Calculated properties

- Nb3Ru4Ta in P4/mmm, #123, (110) facet, t_film = 4.3 Å: hybrid DFT (HSE06) (remark: doubtful: it includes the strain energy of another functional's geometry) surface energy γ 2.5 J m⁻²